DFT results

1. B on Si's site with added H near the interface of pseudomorphic Si0.75Ge0.25 on Si(001), 7.5 Å on the silicon side of interface no. 1: r2SCAN (remark: one site in one model; one charge is only metastable; the passivant doesn't stay bonded at the defect; the same calculation in HSE06 missed its lab check) transition level above valence band of Si0.75Ge0.25 (0/-1) 1.41 eV, transition level above valence band of Si0.75Ge0.25 (0/-2) 0.84 eV